[DD-PBE0 on HSE06 geometries] bixbyite In2O3 in Ia-3, substitutional Mo impurity at the In site (MoIn), net charge +2, electron spin 1/2, host In site with 6 bonds to O averaging 2.19 Å, symmetry close to C2: sum of In atomic spin populations = 0.03 electrons, sum of Mo atomic spin populations = 0.81 electrons, sum of O atomic spin populations = 0.16 electrons